{"formula": "cubic Laves phase LaPt₂", "xc": "r2SCAN", "E_f [eV per atom]": -1.16}
{"formula": "Al₃LuO₆", "sg": "P4₂/nmc", "xc": "r2SCAN", "crystallographic density Dx [g cm⁻³]": 6.34, "signed distance to the hull of all other phases (positive above) [meV atom⁻¹]": 79, "cohesive energy Ec [eV per atom]": 6.61}
{"formula": "Cu₂O₃Zn₂", "sg": "P2", "xc": "r2SCAN", "E_f [eV per atom]": -1.10}
{"formula": "Ni₂Pd₁₁Sb₂", "sg": "C2/m", "case": "double counting: fixed, bands: r2scan, kelvin: 600", "xc": "r2SCAN+DMFT at 600 K with a fixed double counting", "magnetic-ion contribution to the states at the poorer edge of the DMFT gap (0 if there is no gap or a wide band sets it) [%]": 0.00}
{"formula": "half-Heusler BiLiMg", "xc": "r2SCAN+rVV10", "B0 [GPa]": 34}
{"formula": "B₅BaNO₇", "sg": "P2₁", "xc": "an optimally tuned hybrid (PBE-based, with a spin-orbit correction)", "excess of the minimum direct energy gap over Eg as predicted by the optimally tuned hybrid [eV]": 0.00}
{"formula": "BLa₂N₃Zn₂", "sg": "Cmcm", "xc": "r2SCAN", "crystallographic density Dx [g cm⁻³]": 6.47, "signed distance to the hull of all other phases (positive above) [meV atom⁻¹]": 142, "cohesive energy Ec [eV per atom]": 4.97, "density of states at the Fermi energy [per eV per atom]": 0.09}
{"formula": "Ti2GeO2", "sg": "Pmmn", "xc": "r2SCAN", "crystallographic density Dx [g cm⁻³]": 5.70, "signed distance to the hull of all other phases (positive above) [meV atom⁻¹]": 74, "cohesive energy Ec [eV per atom]": 6.01, "density of states at the Fermi energy [per eV per atom]": 0.33}
{"formula": "O₅Pt₂W", "sg": "C2/m", "xc": "r2SCAN", "crystallographic density Dx [g cm⁻³]": 10.44, "signed distance to the hull of all other phases (positive above) [meV atom⁻¹]": 207, "cohesive energy Ec [eV per atom]": 5.39, "density of states at the Fermi energy [per eV per atom]": 0.19}
{"formula": "K5BaNb6O18", "sg": "P-3m1", "xc": "r2SCAN", "B0 [GPa]": 189}
{"formula": "K₂NiP", "sg": "P-6m2", "case": "(21-30) slab, treated as non-magnetic", "xc": "r2SCAN", "surface energy per unit area [J/m2]": 0.41}
{"formula": "LaYO3", "sg": "Cm", "xc": "r2SCAN", "B0 [GPa]": 138}